* aqueous cleavage of the Si-O bond of SiF3-OSi(CH3)3 (a cluster model of a silylated oxide or low-k film) by acid hydrolysis with H3O⁺, associative pathway, 3 additional explicit waters, etchant concentration 1 mol/L: LC-ωPBE-D3(BJ)/SMD//B3LYP-D4 (remark: this method missed its lab check; no saddle was found, so a constrained structure stands in for it) G(TS1) − G(separated reactants) for Si–O formation at 25 °C 57.4 kJ/mol
* amorphous oxide of In and Ga in the atomic ratio 2:1, In atom (bonded to 6 O; 3.92 Å from the defect) at an O vacancy holding one H (charge +1; as H on metal; the missing O was bonded to 3 In and 1 Ga; nearest metals In at 2.1 Å, Ga at 2.1 Å, In at 2.4 Å, In at 2.6 Å and In at 3.3 Å): LAK on r2SCAN geometries (remark: such values missed their lab check, which had only other elements; a learned potential made the glass) ¹¹⁵In NMR quadrupolar coupling parameter C_Q 116 MHz
* gas-phase reaction Ru(cymene) + Si(NH2)4 → RuH(NHSi(NH2)3)(cymene), second reactant: a molecular model of an amino group; surface modeled: silicon nitride; cymene: p-cymene: ωB97X-D3(BJ) (ωB97X-V for some structures) (remark: another of the model's groups binds in the highest saddle, which may lie too low) entropy of activation at 298 K and 1 bar (singlet pathway, from separated reactants) -206.8 J/(mol K), ZPVE term in the enthalpy barrier for the singlet channel with respect to infinitely separated reactants -0.9 kJ/mol
* rutile TiO2 with 1 Hf for Ti in 16 formula units, stress-free, space group Fmm2: PBEsol (remark: not checked against measurements) frequency of the lowest optical mode at Γ in the 48-atom cell without LO-TO splitting 30 1/cm, max. optical phonon freq. at Γ (48-atom cell, no NAC) 803 1/cm
* non-crystalline Si<sub>3</sub>N<sub>4</sub>, one Kr atom, diffusion bottleneck in one simulation cell, ring of 5 Si + 5 N, center 1.68 Å from the nearest unperturbed host atom, closest contact d(Kr–Si) = 2.39 Å: r2SCAN on r2SCAN+rVV10 geometries (remark: not checked against measurements; a learned potential made the glass; bonds of the glass change; a lower path may be missing) energy barrier for permeation from the gas phase to the highest saddle point on the most favourable path through the glass 9.20 eV, E<sub>a</sub> for diffusion (highest transition state on the easiest route through the glass vs. the most stable site) 7.12 eV
* amorphous Al2O3 with 7.2 OH per nm², reaction [C4H9O3P]H* + Hf(NMe2)4 → [C4H9O3P]Hf(NMe2)3* + HNMe2 (Hf(NMe2)4 = tetrakis(dimethylamido)hafnium) at a full inhibitor layer of butylphosphonic acid (bound by BuPO3H2 + OH* → PC4H10O3* + H2O; 5.4 per nm²), less one molecule per cell,, 1.11 nm² cell, gas at 10 Pa: transition-state theory on optB88-vdW//r2SCAN+rVV10 (remark: not checked against measurements; an upper limit; one patch of a glass that a learned potential made; the reference layer relaxed to a lower form; the slab has a lower form; with estimated vibrations) log10(r<sub>net</sub> / s⁻¹) per site at 150 °C, competing reactions neglected 4.1, log10(r<sub>net</sub> / s⁻¹) per site at 250 °C, competing reactions neglected 4.1, log10(r<sub>net</sub> / s⁻¹) per site at 350 °C, competing reactions neglected 4.0
* clean Ru(0001) surface, N atom (bonded to O, and to 3 Ru of the surface) of intact adsorbed NO, areal coverage of 0.99 per square nanometer: RPBE ΔSCF on r2SCAN+rVV10 geometries E<sub>B</sub>(N 1s) (E<sub>F</sub> = 0, calibrated to one experimental line) 399.81 eV
* reaction Al(C2H5)(Cp)* → Al(C2H5)* + (Cp)* on Al/Ni-terminated NiAl(110): harmonic transition-state theory on r2SCAN+rVV10//rev-vdW-DF2 (remark: the same calculation in rev-vdW-DF2 missed its lab check on barriers; no saddle was found on the path) log10 k<sub>fwd</sub> (s⁻¹) at 200 °C 11.1, log10 k<sub>fwd</sub> (s⁻¹) at 300 °C 11.5, log10 k<sub>fwd</sub> (s⁻¹) at 400 °C 11.7, lg(k<sub>rev</sub>/s⁻¹) at 300 °C, site-normalised, unit coverages 9.3
* an isolated pair of neutral S and Ar atoms, lowest electronic state found, relative to the separate atoms: scalar-relativistic ωB97M-V (remark: not checked against measurements) potential energy of interaction with the atoms 0.15 Å apart 10227.9 eV, potential energy of interaction with the atoms 0.2 Å apart 5877.1 eV, potential energy of interaction with the atoms 0.25 Å apart 3718.8 eV, potential energy of interaction with the atoms 0.3 Å apart 2559.8 eV, potential energy of interaction with the atoms 0.35 Å apart 1819.6 eV, potential energy of interaction with the atoms 0.4 Å apart 1290.0 eV
* bare Si(100), with buckled dimers (p(2×2)), C atom (bonded to 3 H and C) of intact adsorbed BuSH, coverage 0.85 per nm²: r2SCAN ΔSCF on r2SCAN+rVV10 geometries (remark: not checked against measurements) core-level C 1s binding-energy shift (relative to C bonded to 3 H and C in gaseous BuSH) -0.87 eV, initial-state part of the C 1s shift (relative to C bonded to 3 H and C in gaseous BuSH) 0.85 eV, final-state (screening) part of the C 1s shift (relative to C bonded to 3 H and C in gaseous BuSH) -1.72 eV
* the gas-phase dissociative ionization e⁻ + CoMe2 → CoMe⁺ + CH3 + 2 e⁻: r2SCAN-D4//ωB97X-D3(BJ) (remark: not checked against measurements) thermochemical threshold at 0 K 9.54 eV
* an isolated pair of neutral H and Ta atoms, lowest electronic state found, relative to the separate atoms: scalar-relativistic CCSD(T) (remark: not checked against measurements; lacks spin-orbit coupling, which matters here) potential energy of interaction with the atoms 0.45 Å apart 173.0 eV, potential energy of interaction with the atoms 0.5 Å apart 127.6 eV, potential energy of interaction with the atoms 0.6 Å apart 71.40 eV, potential energy of interaction with the atoms 0.7 Å apart 41.40 eV, potential energy of interaction with the atoms 0.8 Å apart 24.46 eV, potential energy of interaction with the atoms 0.9 Å apart 14.36 eV
* polar o-phase (Pca21) ZrO<sub>2</sub> (011) film with 4 layers of metal ions and vacuum on both sides, P ∥ c, OH⁻(ads) on the P+ face and H⁺(ads) on the P− face, 1 of each per 38 Å² cell: one-shot HSE06 on r2SCAN+rVV10 orbitals and geometries (remark: not checked against measurements; sensitive to the arrangement of H; the k-mesh can miss a band edge) E<sub>ea</sub> relative to the bulk conduction-band edge (positively polarised face) 2.30 eV, E<sub>ea</sub> relative to the bulk conduction-band edge (negatively polarised face) 1.26 eV
* wurtzite GaN co-doped with Ca (8.33% of cation sites) and Ta (4.17% of cation sites), unstressed, disorder represented by a single Ga<sub>42</sub>Ca<sub>4</sub>Ta<sub>2</sub>N<sub>48</sub> quasirandom cell: PBEsol (remark: not checked against measurements) κ<sub>⊥</sub> (static, perpendicular to c, fixed strain) 10.84, static k value along c at fixed strain 12.08
* monoclinic HfO<sub>2</sub>, Nb substituting for Hf, defects of charge +1 at 1×10²⁰ cm⁻³, 300 K, single-mode relaxation time approximation, no scattering by free electrons or holes: HSE06 (partly with r2SCAN force constants) + T-matrix and Boltzmann transport (remark: the same calculation in r2SCAN missed its lab check on dopants that give free carriers; the defect's scattering is probably a little low; the host's anharmonic force constants fit less well than usual) phonon frequency at 50% cumulative lattice thermal conductivity 2.3 THz, phonon mean free path Λ corresponding to a normalized cumulative thermal conductivity of 50% 42 nm
* ionizing electron–Ru(NH<sub>2</sub>)<sub>3</sub> collision producing Ru(NH<sub>2</sub>)<sub>2</sub> + NH<sub>2</sub>⁺ + 2e in the gas phase: CCSD(T)//ωB97X-D3(BJ) (remark: not checked against measurements; a ground state's spin is unsure) thermochemical threshold at 0 K 14.46 eV
* c-[CH(SiCl<sub>2</sub>)CHCHCHCH] adsorbed on NiSi<sub>2</sub>(111) with Si termination: rev-vdW-DF2 shortest bond between an Si atom of the adsorbate and an Si atom of the surface 2.30 Å, d<sub>min</sub>(C–Si), adsorbate C to surface Si 2.01 Å, longest Cl-Si bond length in the adsorbate 2.09 Å, d(Si–C) in the adsorbate 1.88 Å, longest carbon-carbon bond length in the adsorbate 1.56 Å
* isolated system of two neutral copper atoms, lowest state found, head-on (180° c.m. scattering), c.m. energies: scalar-relativistic MP2 (remark: not checked against measurements; less sure, as one determinant describes the pair poorly) minimum interatomic separation R<sub>min</sub> in a collision at 30 eV 1.223 Å
* m-ZrO<sub>2</sub> (space group P21/c) with substitutional Al at 6.25% and Gd at 6.25% of cation sites plus charge-compensating vacancies at 3.12% of O sites, unstressed, disorder represented by a single Zr<sub>28</sub>Al<sub>2</sub>Gd<sub>2</sub>O<sub>62</sub> quasirandom cell: r2SCAN+rVV10 unit-cell angle β 98.8 deg, cell volume divided by the number of cation sites 35.04 Å^3
* wurtzite GaN co-doped with Ca (8.33% of cation sites) and Ti (8.33% of cation sites), fully relaxed, single Ga<sub>40</sub>Ca<sub>4</sub>Ti<sub>4</sub>N<sub>48</sub> SQS, single domain: PBEsol (remark: not checked against measurements) e33 piezoelectric coefficient 1.15 C m⁻², e31 piezoelectric coefficient -0.33 C m⁻², e15 piezoelectric coefficient -0.28 C m⁻², effective thin-film piezoelectric coefficient e<sub>31</sub>,f -0.74 C m⁻²
* binding of neutral C<sub>5</sub>H<sub>9</sub>NO<sub>4</sub> to [Ti(OH)<sub>4</sub>(H<sub>2</sub>O)<sub>2</sub>] in water yielding [Ti(C<sub>5</sub>H<sub>7</sub>NO<sub>4</sub>)(OH)<sub>2</sub>(H<sub>2</sub>O)] and 3 H<sub>2</sub>O, ligand, in any protonation state: L-glutamate: ωB97M-V/SMD//B3LYP-D4 with no outer waters (remark: not checked against measurements, and ωB97M-V/SMD's mean absolute error on binding constants is 8.1 log units) common logarithm of the reaction equilibrium constant at 25 °C 8.8, ΔG°_rxn(25 °C) -50.5 kJ/mol
* ClF<sub>3</sub> on a distorted clean cubic TaN(100) surface, coverage 0.65 per nm², reacted: split into Cl (on Ta) and 3 × F (on Ta), 3 Cl-F bonds opened: rev-vdW-DF2 (remark: the thin slab distorts; the surface is metastable, as it has a lower form) d<sub>min</sub>(F_ads-Ta_surf) 1.91 Å
* the gas-phase dissociation Ru(N2)⁺ → Ru⁺ + N2: ωB97M-V//ωB97X-D3(BJ) (remark: not checked against measurements; an atom's spin-orbit lowering may be too small) dissociation energy at 0 K 0.66 eV
* amorphous oxide with a metal composition of In:Ga:Zn = 1:1:4, Zn atom (bonded to 5 O; 2.49 Å from the defect) at interstitial H (charge -1; as a hydroxyl; nearest metals In at 2.4 Å, Zn at 2.5 Å, In at 2.6 Å, Zn at 2.6 Å and Ga at 3.5 Å): r2SCAN (remark: such values missed their lab check; a learned potential made the glass; it may ionize in a larger cell; metals trap two of the electrons, and in HSE06 such forms are almost never as stable as charge +1) C_Q (e²qQ/h) of ⁶⁷Zn 11.9 MHz, EFG asymmetry parameter η 0.46
* fluorinated wurtzite-phase ZnO(0001) precovered with 5.6 F atoms/nm² in bridging positions, where 1.8 O atoms/nm² have each been exchanged for 2 more F atoms, 1.08 nm² surface cell: r2SCAN+rVV10 (remark: a rebuilt layer, which a real surface needn't reach; the polar slab has an unscreened field) Bader charge state (average net charge) of newly added F attached to 3 Zn -0.77 e, mean F-Zn bond distance for added F coordinated to 3 Zn 2.091 Å
* an O vacancy with added NH near the interface of amorphous HfO2 on amorphous In2O3, 0.6 Å into the amorphous In2O3 from interface 1: HSE06 (remark: one site in one model; not checked against measurements) E<sub>b</sub> (positive if bound) relative to an isolated NH radical at fixed charge +1 2.95 eV, E<sub>b</sub> (positive if bound) relative to an isolated NH radical at fixed charge 0 3.95 eV
* the reaction Ir(CH2CHCH2)3* + H* → Ir(CH2CHCH2)2* + CH3CHCH2* on Si-terminated IrSi(011) (axes b < a < c): harmonic transition-state theory on RPBE//rev-vdW-DF2 (remark: DFT didn't follow the whole path) common logarithm of the rate constant of the forward reaction in s⁻¹ per site, at 200 °C and unit coverages 2.4, common logarithm of the rate constant of the forward reaction in s⁻¹ per site, at 300 °C and unit coverages 4.4, common logarithm of the rate constant of the forward reaction in s⁻¹ per site, at 400 °C and unit coverages 5.7, lg(k<sub>rev</sub>/s⁻¹) at 300 °C, site-normalised, unit coverages -5.4
* coincidence interface of Cu(111) with Si-terminated 3C-SiC(111), 13:9 coincidence cell, rotation angle 13.9°, SiC strained by -1.4% and -1.4%: r2SCAN (remark: this method missed its lab check; an idealized interface; its electronic or magnetic state is unsure) W<sub>ad</sub> 3.30 J m-2
* wurtzite AlN with Y on 8.33% of the cation sites, with the dopants confined to every second basal plane, stress-free, Al44Y4N48 cell, uniform polarization reversal through the layered hexagonal structure: r2SCAN+rVV10 ferroelectric polarization P<sub>s</sub> along c, half of the total reversal 2P_s 127.5 μC cm⁻², mean displacement of the anion sublattice relative to the cation sublattice 1.168 Å, effective charge per anion over the polarization reversal path -2.97 e
* a-SiO<sub>2</sub> (4.1 OH/nm²), dimethylbis(methylcyclopentadienyl)hafnium adsorbed on a full inhibitor layer of bis(dimethylamino)dimethylsilane (bound by SiMe2(NMe2)2 + H* → SiC4H12N* + C2H7N; 2.1 per nm²), less one molecule per cell,, 1.45 nm² supercell: r2SCAN+rVV10 (remark: not checked against measurements; one patch of a glass that a learned potential made; the reference layer relaxed to a lower form; the slab has a lower form) non-dissociative adsorption energy (negative if bound) -0.87 eV
* amorphous In-Ga-Zn oxide (In:Ga:Zn = 2:1:1), Zn atom (bonded to 4 O; 3.63 Å from the defect) at interstitial H (charge +1; as a hydroxyl; nearest metals Ga at 2.3 Å, In at 2.4 Å, Ga at 2.5 Å, Ga at 2.8 Å and In at 3.0 Å): r2SCAN (remark: such values missed their lab check; a learned potential made the glass) C_Q (e²qQ/h) of ⁶⁷Zn -35.1 MHz, EFG asymmetry parameter η 0.63
* an isolated pair of neutral Si and Ca atoms, lowest electronic state found, spin-unrestricted: scalar-relativistic r2SCAN ⟨S²⟩ value at R = 0.45 Å 0.00, ⟨S²⟩ value at R = 0.5 Å 0.00, ⟨S²⟩ value at R = 0.6 Å 0.00, ⟨S²⟩ value at R = 0.7 Å 0.00, ⟨S²⟩ value at R = 0.8 Å 6.04, ⟨S²⟩ value at R = 0.9 Å 6.05